DFT results

CdZn5Te6 [R3m]
functional: Stillinger-Weber (force field)
volume: 29 Å³ per atom